1. Sc<sub>3</sub>Ru<sub>2</sub>Zn in P4/mmm, tetragonal: r²SCAN density of states N(E) averaged over approximately E<sub>F</sub> ± 0.2 eV 0.603 states/eV per atom, orientationally averaged unscreened plasma frequency 5.754 eV, Drude ħω_p (ab-plane component) 5.676 eV, c-axis Drude plasma frequency 5.907 eV, ρ × λ (directional average) 9.198 10⁻¹⁶ Ω m², in-plane ρλ product 8.996 10⁻¹⁶ Ω m²
2. Lu<sub>4</sub>CS<sub>2</sub> in Cmmm, orthorhombic: HSE ΔE<sub>f</sub> -1.4 eV/atom